formula; case; method; remark; C 1s binding energy (referenced to the Fermi level, calibrated to one measured line) [eV]
bare Mo(110) surface; C atom (bonded to 2 H, N and C, and to Mo of the surface) of intact adsorbed Hf(NEt2)4, at a coverage of 0.65/nm²; r2SCAN ΔSCF on r2SCAN+rVV10 geometries; its lab check passed, but had no case like this; 285.53